Simulation summary

Q: What does PET-OMat-S (machine-learned potential) give for Y6Co3PdAu2C3 (C2/m)?
A: The transverse speed of sound in a polycrystal is 2.640 km/s and the elastic Debye temperature is 334.3 K.

Task: estimate the rigid-ion Morse (force field) result for Ge2SnSiO8 (#44).
Answer: transverse speed of sound in a polycrystal 3.550 km/s and elastic Debye temperature 557.4 K

Q: What does PET-OMat-S (machine-learned potential) give for Ga2Al2Te5Se (#1)?
A: The transverse speed of sound in a polycrystal is 1.657 km/s and the elastic Debye temperature is 172.5 K.

Task: estimate the MACE-MPA-0 (machine-learned potential) result for Cd4MgZn3O8 (#1).
Answer: transverse speed of sound in a polycrystal 2.216 km/s and elastic Debye temperature 305.5 K

Q: What does EAM (force field) give for Fe3Pd2Pt2Ni2 (Cm)?
A: The transverse speed of sound in a polycrystal is 1.805 km/s and the elastic Debye temperature is 260.9 K.

Task: estimate the MACE-MPA-0 (machine-learned potential) result for V3InO6 (#146).
Answer: transverse speed of sound in a polycrystal 3.276 km/s and elastic Debye temperature 490.4 K

Task: estimate the PET-OMAD-S (machine-learned potential) result for CuAgSiSSe2 (#4).
Answer: transverse speed of sound in a polycrystal 1.935 km/s and elastic Debye temperature 236.2 K

Task: estimate the r2SCAN result for MgTl2SiTeSe3 (#8).
Answer: transverse speed of sound in a polycrystal 1.334 km/s and elastic Debye temperature 144.8 K